DFT results

Ni$_{2}$Al$_{2}$Se$_{5}$ in P-3m1, #164 by rVV10 (remark: not the ground state; doubtful) -> volume 21.3 Å^3/atom
ScCuSe$_{2}$ in P3m1, #156, copper-site nickel ($\mathrm{Ni_{Cu}}$), 1 of 9 replaced by DFT-r2SCAN -> cell length a 3.909 Å, c-axis lattice parameter 6.274 Å, average bond length at the dopant site (4 nearest neighbors) 2.362 Å, relative variation of the volume per atom -0.740 %
Sc$_{3}$AuO in I4/mcm, #140, neutral vacant gold site ($\mathrm{Vac_{Au}}$), supercell of 30 atoms by DFT-PBEsol -> average DOS within approximately ±0.4 eV of the Fermi level 0.602 states/eV per atom
Heusler TiCo$_{2}$Al in Fm-3m, #225, cobalt-site hafnium ($\mathrm{Hf_{Co}}$), 1 of 16 replaced by DFT-PBEsol -> energy of substitution 2.96 eV
YScN$_{2}$ in Pmm2, #25, nitrogen-site oxygen ($\mathrm{O_{N}}$) (site 7 of 8), 1 of 16 replaced by DFT-PBEsol -> calculated energy gap between occupied and unoccupied states 0.000 eV
HfZrC$_{2}$ in P-3m1, #164, neutral zirconium self-interstitial ($\mathrm{Zr_{i}}$), 36-site supercell, all Δμ = 0 relative to the elemental phases by DFT-HSE06 (remark: doubtful: it includes the strain energy of another functional's geometry) -> defect formation enthalpy ΔH$_{f}$ 9.10 eV
Ti$_{5}$Pd$_{3}$(110) surface in P4/mmm, #123, t$_{film}$ = 8.2 Å by DFT-r2SCAN -> work function 4.04 eV
TiRhZn(11-20) surface in P-3m1, #164, t$_{film}$ = 4.3 Å by DFT-PBEsol (remark: doubtful: the average over energy may be far from the value at the Fermi level itself, and can even change the other way) -> average DOS within approximately ±0.2 eV of the Fermi level 0.829 states/eV per atom
BaPt$_{2}$CuGa$_{4}$ in R-3m, #166 by DFT-HSE06 (remark: doubtful: it includes the strain energy of another functional's geometry) -> formation energy from the elements -0.62 eV atom⁻¹
Ti4CuSe8 in I-4m2, neutral N interstitial, 26-atom cell, from the pure elements by DFT-PBEsol -> defect formation enthalpy ΔH$_{f}$ 0.61 eV
VOF$_{2}$ (vanadium oxydifluoride) in Pnn2, #34, oxygen-site sulfur ($\mathrm{S_{O}}$), 1 of 8 replaced by optPBE-vdW -> net spin magnetisation per cell 7.998 μ_B, maximum site-projected spin moment 1.150 μ_B
Co$_{2}$PtCu$_{4}$Al$_{3}$ in P3m1, #156 by DFT-r2SCAN -> average DOS within approximately ±0.4 eV of the Fermi level 0.470 states/eV per atom, DOS spin polarization near E$_{F}$ -23.94 %, maximum site-projected spin moment 1.827 μ_B
Fe$_{4}$PdNi$_{7}$(001) surface in P-1, #2, t$_{film}$ = 12.3 Å by DFT-r2SCAN -> γ$_{surf}$ 2.28 J/m^2
CaMg$_{2}$MnSe$_{4}$ in Fmmm, #69 by DFT (LDA) -> maximum site-projected spin moment 4.305 μ_B
A15 Mo$_{3}$Ir by TM -> average DOS within approximately ±0.4 eV of the Fermi level 1.096 states/eV per atom
InSeF in C2/m, #12 by HSE06+D3 -> calculated band gap 2.19 eV
InGa$_{3}$Al$_{2}$Sb$_{6}$ in C2, #5, neutral aluminum antisite on the gallium site ($\mathrm{Al_{Ga}}$) (site 2 of 3), 36-site supercell, all Δμ = 0 relative to the elemental phases by DFT-PBEsol -> defect formation enthalpy ΔH$_{f}$ -0.02 eV
YScSn in P4/nmm by DFT-PBEsol (remark: without LO-TO splitting) -> top zone-centre optical mode 238 1/cm
KInTe2 in I4/mcm, (100) surface, 17.1 Å film by DFT-HSE06 -> conduction band minimum below the vacuum level 3.84 eV
TiTaMo$_{2}$(001) surface in Cmcm, #63, t$_{film}$ = 9.0 Å by r2SCAN+SOC -> average DOS within approximately ±0.2 eV of the Fermi level 0.967 states/eV per atom
orthorhombic strontium stannate in Pnma, #62, tin-site chromium ($\mathrm{Cr_{Sn}}$), 1 of 8 replaced by r2SCAN+rVV10 -> net spin magnetisation per cell 2 μ_B, maximum site-projected spin moment 1.801 μ_B
La$_{3}$ZnIn$_{2}$(11-20) surface in P-3m1, #164, t$_{film}$ = 8.1 Å by HISS -> work function 3.42 eV
Ta2RuPt in I4/mmm by DFT-PBEsol -> incompressibility 272 GPa
Sc4Cu4Al4InSn3 in Immm by DFT-HSE06 -> average DOS within approximately ±0.4 eV of the Fermi level 0.294 states/eV per atom, mixing enthalpy with respect to Pmmm ScCuAlSn and Pmmm ScCuAlIn -7.128 meV/atom